We ran DFT-PBEsol on rhombohedral barium titanate in #160 (+3% [0001] uniaxial strain, lateral dimensions fixed) (remark: doubtful) and found that its electron effective mass is 1.26 m_e. When unstrained BaTiO3 (phase not stated) is measured, the electron mass is 10 m_e (smallest effective mass, slightly oxygen-deficient). We ran DFT-PBE on WRuN in P4/nmm and found that its formation energy per atom is 0.0 eV atom⁻¹.